Sn2AgMgSr in I-4m2, no. 119 (+3% uniaxial strain along [001], other dimensions held) was studied in r2SCAN, where its computed band gap Eg equals 0.00 eV.

Within LDA, NiSrSeO6 in P312, no. 149 (at 6 GPa) is found to have a lowest zone-centre optic mode frequency (negative when imaginary) of 147.4 cm^-1.

AlNaS2 in R3m, no. 160 was studied in M11-L, where its electron effective mass equals 0.50 m₀.

AlIn4As4Sb in R3m, no. 160 (+2.25% shear strain between [1-100] and [11-20]) was studied in r2SCAN (remark: without LO-TO splitting), where its top zone-centre optical mode equals 357 cm^-1.